First-principles data

crystal & space group & case & method & DOS at E_F [states/(eV atom)] \\
\hline
CoSi2 & #225 & antimony atoms randomly occupying silicon lattice sites, 2.9 per 100 lattice sites, or 4% of the Si sites & r²SCAN on PBEsol geometries & 0.28 \\